optB88-vdW//rev-vdW-DF2 predicts that OSiO* → SiO* + O* on Ru(0001) (remark: the same calculation in rev-vdW-DF2 missed its lab check) has an energy barrier for the surface reaction from the adsorbed initial state of 0.73 eV.
optB88-vdW//rev-vdW-DF2 gives MoHO₂Br* → MoO₂Br* + H* on Mo(110) (remark: the same calculation in rev-vdW-DF2 missed its lab check) an energy barrier for the surface reaction from the adsorbed initial state of 0.44 eV.